Computed values

formula & space group & case & measured & theory & remark & calculated bandgap energy [eV] \\
\hline
chi-WCo3 & - & [0001] axis strained uniaxially by -3% & - & HSEsol & - & 0.00 \\
monoclinic ordered Mg0.5Zn0.5Se0.25S0.75 & C2 & - & - & HSE06 & - & 3.63 \\
tetragonal Au3AgCu2 & P4/mmm & - & - & HISS+SOC & doubtful: it relaxed to a cell whose proportions differ from the given one's by over 8% & 0.00 \\
orthorhombic LaPd4Zn & Cmmm & -1.5% (100) biaxial strain & - & PBEsol & - & 0.00 \\
monoclinic ordered SrGaAlTe0.5S3.5 & Cm & [100] axis strained uniaxially by -1.2% & - & HSE06 & - & 3.77 \\
B2AsP & P-4m2 & 1 + 1 superlattice & - & HSE06 & - & 1.91 \\
tetragonal AgHg2BTe4 & I-4 & - & - & r2SCANh & - & 0.50 \\
rhombohedral BeZn3Se3Te & R3m & - & - & DSH & - & 2.31 \\
orthorhombic Zr3SiSe & Cmcm & - & - & HSE06 & - & 0.00 \\
monoclinic HfV2S2Se3Te & Cm & - & - & PBEsol+DMFT & - & 0.00 \\
alpha-PbO2-type GeO2 & - & shear strain of +1.8% between the [001] and [010] directions & unstrained GeO2 (rutile, P42/mnm): band gap 4.6 eV & HSE06 & - & 4.07 \\
hexagonal Sc2PBi & P63/mmc & +1.5% (11-20) biaxial strain & - & HISS & - & 0.00 \\
monoclinic Ba3Mg2CdO6 & C2 & - & - & HSE06 & - & 3.99 \\
monoclinic Li2GeI4 & C2/m & lattice parameters set to Li2SnI4 values & - & r2SCAN & - & 2.43 \\
monoclinic Zr4CN3 & P2/m & - & - & N12 & - & 0.00 \\
monoclinic Pb2Nb2O7 & C2/m & lattice parameters set to Sn2Nb2O7 values & - & HSE06 & - & 3.67 \\
orthorhombic ordered Mg0.25Zn0.75S0.75Se0.25 & Amm2 & -3% (001) biaxial strain, out-of-plane dimension fixed & - & HSE06 & - & 3.31 \\
Rb3AgI2 & Immm & - & - & r2SCAN & - & 2.41 \\
orthorhombic Cu2HgSnSe2Te2 & Fmm2 & [010] axis strained uniaxially by +1% & - & r2SCAN & - & 0.00 \\
tetragonal ordered MgS0.5Se0.5 & I-42d & -1% (001) biaxial strain & - & HSE06 & - & 4.06 \\
trigonal CaBe2P2 & P-3m1 & lattice parameters set to SrBe2P2 values & - & HSE06 & - & 1.56 \\
orthorhombic ordered ZnS0.25Se0.5Te0.25 & Pmm2 & - & - & r2SCAN0 & - & 3.07 \\
tetragonal ScCoFeGe2 & I-4m2 & - & - & PBEsol & - & 0.00 \\
AcOH & R-3m & - & - & r2SCAN+D3(BJ) & - & 3.68 \\